DFT results

C20H18Fe3N4O18 (space group #2) by r2SCAN+rVV10 -> electron mass (at 3° from [111]) 2.7 m_e, electron mass (at 17° from [1−11]) 36 m_e
(NH4)2Zn2P6O18·8H2O (space group P-1) by r2SCAN+rVV10 -> electron mass (at 16° from [1−1−1]) 0.52 m_e, electron mass (across that direction) 0.51 m_e
RbNa2AgBr4 (space group Cmcm) by r2SCAN+rVV10 -> electron mass (along a) 0.34 m_e, electron mass (along c) 0.40 m_e, electron mass (along b) 0.41 m_e
Mn3Pa2O8 (space group C2/m) by r2SCAN+U -> electron mass (along b) 2.0 m_e, electron mass (along c) 2.5 m_e, electron mass (normal to the bc plane) 44 m_e
K2Mn3(HPO3)4 (space group R-3m) by r2SCAN+U -> electron mass (in the ab plane) 6.1 m_e
C16H8S3 (space group #31) by r2SCAN+rVV10 -> electron mass (along c) 3.2 m_e, electron mass (along b) 10 m_e
Sr22Nb10O47 (space group #1) by r2SCAN meta-GGA -> electron mass (at 14° from the normal to the ac plane) 4.7 m_e, electron mass (at 13° from a) 7.0 m_e
BaZrGeO5 (space group #15) by r2SCAN meta-GGA -> electron mass (along b) 0.56 m_e, electron mass (at 4° from [101]) 0.58 m_e, electron mass (along [10−1]) 0.74 m_e
K3Bi3NpS8 (space group #166) by r2SCAN+rVV10 -> electron mass (in the ab plane) 9.6 m_e, electron mass (along c) 30 m_e
RaBe2H6 (space group #15) by r2SCAN meta-GGA -> electron mass (at 3° from the normal to the bc plane) 0.28 m_e, electron mass (at 3° from c) 0.77 m_e, electron mass (along b) 1.3 m_e
Ba2CrO5 (space group #12) by r2SCAN meta-GGA -> electron mass (at 2° from c) 6.2 m_e, electron mass (along b) 15 m_e, electron mass (at 2° from the normal to the bc plane) 18 m_e
Na3Rh2PuS6 (space group #12) by r2SCAN meta-GGA -> electron mass (at 4° from [101]) 1.1 m_e, electron mass (along b) 1.3 m_e, electron mass (at 11° from [10−1]) 2.1 m_e